Calculated properties

Calculations on the (010) LaY2Ni4Zn2 surface (C2/m) (4.1 Å film) with r2SCAN yield a mean nearest-neighbour (NN) spacing of 2.500 Å, a z_max − z_min of the slab's atomic positions of 2.746 Å and a smallest interatomic separation of 2.410 Å.
Calculations on the (101) MoPt surface (P4/mmm) (9.0 Å film) with LDA yield a theoretical band-gap energy of 0.00 eV.
With vdW-DF-C09, we obtain for Cu_Hg (site 1 of 3) in Ag4Hg3Sn2Se9 (P1) (1 in 6) (remark: doubtful: it includes the strain energy of another functional's geometry) an energy of substitution of 0.58 eV.
With PBEsol, we obtain for the (110) Nb6CP2 surface (C2/m) (12.7 Å film) a DOS near E_F (about ±0.2 eV) of 0.682 states/eV per atom.
With PBEsol, we obtain for V_Si[0] in TaWSi (Pnma) (24-atom cell, from the pure elements) a ΔE_f of 2.63 eV.
Calculations on V_Hg[0] (site 3 of 3) in Cd4Hg3Te7 (P1) (28-atom cell, from the pure elements) with WC yield a ΔE_f of 1.96 eV.
Calculations on the (100) surface of GdVO3 (Pnma) (5.6 Å film) with HSE06 (remark: not the ground state; doubtful) yield a conduction band minimum below the vacuum level of 2.17 eV.
With HISS, we obtain for Zr_V[0] in Zr3V2C5 (C2/m) (30-atom cell) a DOS near E_F (about ±0.4 eV) of 0.242 states/eV per atom.
With r²SCAN+SOC, we obtain for Sr4Pd8Bi3Sb (Fmm2) (remark: doubtful: it includes the strain energy of another functional's geometry) a ΔE_f of -0.67 eV atom⁻¹.
Calculations on AcBr2I (Cmcm) with r2SCAN yield a ΔE_f of -2.35 eV atom⁻¹.
With optB88-vdW, we obtain for 6H-BaFeO3 (P6_3/mmc) a DOS near E_F (about ±0.4 eV) of 0.276 states/eV per atom, a DOS spin polarization near E_F of -56.88 % and a largest single-site spin moment (m_max) of 3.531 μ_B.
Calculations on TlGeI3 (Pnma) with r2SCAN yield an average volume per atom of 37.6 A^3/atom.
Calculations on the (001) Pd5Ag2 surface (C2/c) (7.1 Å film) with rev-vdW-DF2 yield a DOS near E_F (about ±0.2 eV) of 1.643 states/eV per atom.
Calculations on Fe2PtNi4 (Cm) with EAM (force field) yield a G_H of 58.70 GPa, an aggregate Young's modulus Y (VRH) of 158.0 GPa, a ν (Hill average) of 0.346, an isotropic aggregate V_P of 4.693 km/s, a polycrystalline transverse sound velocity of 2.277 km/s and a Debye temperature (elastic) of 339.0 K.
With r2SCAN, we obtain for a (100)-oriented slab of Sc2Co2Zn (about 10 Å thick (on the ordered crystal's own axes), with Ni for the outermost Co) a DOS near E_F (about ±0.2 eV) of 0.723 states/eV per atom.
Calculations on a (010)-oriented slab of V3WRu2 (about 13 Å thick ({110} on the underlying cubic axes)) with HSE06 yield a DOS near E_F (about ±0.2 eV) of 0.465 states/eV per atom.